PdGeSb (P21/c), (100) surface by r2SCAN (remark: on (100), S next to Sb, H to Ge and Pd) -> EFS(H2S dissociation, adjacent fragments, r²SCAN) -0.38 eV